DFT results

formula; symmetry; functional; calculated Eg^dir [eV]
Zr₂SnO₅; P2₁/c; r2SCAN meta-GGA; 2.91